{"compound": "Mg4Cu2In", "space_group": "R-3m", "method": "r²SCAN+SOC", "density of states within about 0.2 eV of the Fermi level [states/eV per atom]": 0.331}
{"compound": "MgTiRhIn", "space_group": "F-43m", "method": "MS1", "hole mass (harmonic mean over directions) [m_e]": 0.835}